Simulation summary

With PBE, we obtain for Ba$_{2}$ZrPbO$_{6}$ in Fm$\bar{3}$m (remark: doubtful) a direction-averaged hole mass m$_{h}$ (harmonic mean) of 1.297 m₀.

Calculations on NaLiTaNbO$_{6}$ in R3 with PBE yield a direction-averaged hole mass m$_{h}$ (harmonic mean) of 2.934 m₀, an isotropic shear modulus μ (Hill approximation) of 54.31 GPa, a Young's modulus (Voigt–Reuss–Hill average) of 138.1 GPa, a C$_{11}$ of 184.3 GPa, a C$_{12}$ of 50.78 GPa and a C$_{13}$ of 58.58 GPa.

Calculations on a sheet of WSSe in R3m (2 layers) with PBE+D3(BJ) yield a direction-averaged hole mass m$_{h}$ (harmonic mean) of 1.137 m₀.

With r2SCAN, we obtain for BaSrPb$_{2}$O$_{6}$ in Imm2 (remark: doubtful) a direction-averaged hole mass m$_{h}$ (harmonic mean) of 0.868 m₀.

With LAK, we obtain for SrPbS$_{2}$O$_{6}$ in Pm a direction-averaged hole mass m$_{h}$ (harmonic mean) of 1.581 m₀.

Calculations on Li$_{4}$Br$_{3}$Cl in Pm$\bar{3}$m with r2SCAN yield a direction-averaged hole mass m$_{h}$ (harmonic mean) of 0.977 m₀, an isotropic shear modulus μ (Hill approximation) of 20.07 GPa, a Young's modulus (Voigt–Reuss–Hill average) of 49.20 GPa, an alloy formation enthalpy from the Fm$\bar{3}$m parent compounds LiCl and LiBr of 10.94 meV atom⁻¹, a Poisson's ratio ν$_{H}$ in the Hill approximation of 0.226 and a speed of sound (longitudinal, polycrystalline) of 4.222 km s⁻¹.

With PBEsol, we obtain for Na$_{6}$Mn$_{2}$C$_{2}$AsPO$_{14}$ in Pm (remark: doubtful) a direction-averaged hole mass m$_{h}$ (harmonic mean) of 3.131 m₀.

Calculations on ScInN$_{2}$ in Pmmn with LDA yield a direction-averaged hole mass m$_{h}$ (harmonic mean) of 0.570 m₀.

With r2SCAN+D3(BJ), we obtain for In$_{3}$Ga$_{2}$P$_{3}$As$_{2}$ in R3m a direction-averaged hole mass m$_{h}$ (harmonic mean) of 0.161 m₀.

With LDA, we obtain for Cs$_{2}$Pb$_{2}$Cl$_{3}$Br$_{3}$ in Amm2 a direction-averaged hole mass m$_{h}$ (harmonic mean) of 0.253 m₀.

Calculations on W$_{2}$MoS$_{4}$Se$_{2}$ in Cm with LDA yield a direction-averaged hole mass m$_{h}$ (harmonic mean) of 0.690 m₀.

Calculations on In$_{4}$HfGeSi$_{2}$O$_{14}$ in Cm with mBJ (remark: doubtful) yield a direction-averaged hole mass m$_{h}$ (harmonic mean) of 8.961 m₀.

With PBE+D3, we obtain for LaBiAl$_{2}$O$_{6}$ in R3 a direction-averaged hole mass m$_{h}$ (harmonic mean) of 2.043 m₀.

With PBEsol, we obtain for Mg4ZnS3Se2 in Cm a direction-averaged hole mass m$_{h}$ (harmonic mean) of 0.840 m₀.

Calculations on a 2D form of In$_{2}$TeSe in P6$_{3}$mc (layer count 2) with r2SCAN+D3(BJ) yield a direction-averaged hole mass m$_{h}$ (harmonic mean) of 2.426 m₀.

With PBE, we obtain for LiPSe$_{2}$ in Cc a direction-averaged hole mass m$_{h}$ (harmonic mean) of 0.582 m₀, an isotropic shear modulus μ (Hill approximation) of 13.53 GPa, a Young's modulus (Voigt–Reuss–Hill average) of 32.94 GPa, a maximum zone-centre vibrational frequency of the computational cell of 385.4 cm^-1, a Poisson's ratio ν$_{H}$ in the Hill approximation of 0.218 and a speed of sound (longitudinal, polycrystalline) of 3.186 km s⁻¹.